DFT results

## layered hexagonal AlN doped with 33.3 cat% Sc, held flat, εxx = εyy = +1% referred to the wurtzite phase's (0001) plane, one SQS realization, Al₃₂Sc₁₆N₄₈
r2SCAN+rVV10 results
volume per cation site: 20.85 Å³
c/a ratio: 1.347
mean in-plane stress (positive if tensile): -19.5 GPa